DFT results

| formula | system | method | minimum B-N bond distance at the defect site [Å] |
|---|---|---|---|
| AlN | Zr–B defect pair (Zr_Al–B_Al), charge state -1, Cs symmetry | PBEsol at r2SCAN's lattice | 1.456 |